Computed values

When AlN in the NaCl (B1) structure containing 8.33% zinc and 8.33% zirconium on the metal sites (unstressed, disorder represented by a single Al40Zn4Zr4N48 quasirandom cell) is calculated with r2SCAN meta-GGA (remark: not checked against measurements), the unit-cell parameter a is 4.132 angstrom.